First-principles data

Q: What does DFT (r2SCAN) give for CoSi2 (I4/mcm, no. 140)?
A: The computed band-gap energy is 0.00 eV.

Task: estimate the hybrid DFT (HSE06) result for BaLaZnNbO6 (P1, no. 1) (-2% uniaxial strain along [001]).
Answer: computed direct gap E_g,dir 4.883 eV